Formula & Space group & System & Theory & Result \\
\hline
tetragonal Cs3MnI5 & I4/mcm & - & r2SCAN+rVV10 & density 4.36 g/cm3; energy relative to the most stable decomposition products -2 meV per atom; crystal binding energy relative to isolated atoms 2.94 eV per atom \\
tetragonal ZnMnFeF6 & P4_2nm & - & a study of an altermagnet's splitting in HSE06 (with r2SCAN+U's k-mesh correction) & HSE06 mean altermagnetic band splitting 0.013 eV \\
tetragonal LaMgSi & P4/nmm & - & PBE & formation energy from the elements -0.51 eV per atom \\
NaMnSb & P4/nmm & transition: Néel & PBE force theorem, mean field & mean-field Néel temperature from the magnetic force theorem 791 K \\
Fe3O4F & C2 & - & r2SCAN+U & cell volume per atom 10.5 Å3/atom \\
tetragonal AgIn3Bi & P4/nmm & - & r²SCAN & density 8.09 g/cm3; energy relative to the most stable decomposition products 40 meV per atom; crystal binding energy relative to isolated atoms 2.50 eV per atom; DOS at the Fermi level 0.36 per eV per atom \\
tetragonal NbNi5Te2 & I4/mmm & - & r2SCAN+rVV10 & cell volume per atom 16.3 Å3/atom \\
Cs2Ag2CrS4 & Fddd & - & r2SCAN+rVV10 & cell volume per atom 28.1 Å3/atom \\
trigonal CoZrSe2I2 & P-3m1 & - & r2SCAN+rVV10 & cell volume per atom 27.8 Å3/atom \\
monoclinic SnNb2O6 (tin niobate) & C2/c & - & r²SCAN & density 5.67 g/cm3; energy relative to the most stable decomposition products -29 meV per atom; crystal binding energy relative to isolated atoms 6.27 eV per atom \\
monoclinic LiLa2OsO6 & P2_1/c & - & r²SCAN & density 7.61 g/cm3; energy relative to the most stable decomposition products -48 meV per atom; crystal binding energy relative to isolated atoms 6.18 eV per atom \\
tetragonal Cu4Ga & I4/m & - & r²SCAN & formation energy from the elements -0.08 eV per atom \\